Calculated properties

| formula | space group | functional | colour parameter L* | a* coordinate in CIELAB color space | CIE b* | CIELAB chroma |
|---|---|---|---|---|---|---|
| tetragonal Co2Si2Y | I4/mmm, No. 139 | DFT-r2SCAN | 71 | 7 | 0.00 | 7 |
| CaCu2Sb2 | P4/nmm | DFT-r2SCAN | 72 | -4 | -8 | 8 |
| hexagonal Au3Sn6Sr2 | P-62m, No. 189 | DFT-r2SCAN | 81 | 5 | 1 | 5 |
| LaAg5 | P6/mmm | DFT-r2SCAN | 80 | 0.00 | 5 | 5 |
| hexagonal Al2NiTi6 | P-62m, No. 189 | DFT-r2SCAN | 78 | 1 | 2 | 2 |
| ScHfRh2 | Fm-3m | DFT-r2SCAN | 67 | 7 | 7 | 10 |
| cubic GeMnNiRu | F-43m, No. 216 | DFT-r2SCAN | 76 | 0.00 | 2 | 2 |
| tetragonal IrMg2Si2 | P4/mbm, No. 127 | DFT-r2SCAN | 71 | 0.00 | -2 | 2 |